First-principles data

Ba3Mg2Cu2As4 (P-3m1), -1% uniaxial strain along [11-20] by HSE → calculated Eg^dir 1.207 eV, strain energy 0.839 meV atom⁻¹, uniaxial tensile stress (negative in compression) -0.944 GPa
Zn2Ga3AlO8 (R-3m) by DFT-LDA → calculated Eg^dir 2.928 eV
Cs2KSbF6 (Fm-3m) by HSE → calculated Eg^dir 5.522 eV
ordered W₀.₇₅Mo₀.₂₅O₃ (#107) by GW (G₀W₀@r²SCAN) → calculated Eg^dir 1.137 eV